Computed values

At the GGA-PBEsol level, trigonal In4NP3 (space group P3m1) shows a calculated bandgap energy of 0.00 eV.
According to HSEsol+SOC, trigonal InGa3P3Sb (space group P3m1) (+1.6% biaxial strain parallel to (11-20), zero out-of-plane strain) (remark: doubtful: so small a gap may close between the k-points) has a calculated bandgap energy of 0.09 eV.
At the rev-vdW-DF2 level, rhombohedral MoS2 (space group R-3m) shows a calculated bandgap energy of 0.00 eV.
According to HSE, tetragonal CuZn2GaTe4 (space group I-42m) (biaxially strained by +0.8% in the (100) plane) has a calculated bandgap energy of 1.64 eV.
At the HSE level, tetragonal ZrTiAl6 (space group P4/mmm) shows a calculated bandgap energy of 0.00 eV.
According to HSE, BeHg3Te4 (space group I-42m) has a calculated bandgap energy of 0.81 eV.
At the WC level, zinc-blende ZnSe (space group F-43m) shows a calculated bandgap energy of 1.13 eV. In experiments on it, the band gap is 2.7 eV (p-type).
At the r2SCAN+rVV10 level, rhombohedral CoI3 (space group R-3) shows a calculated bandgap energy of 0.98 eV.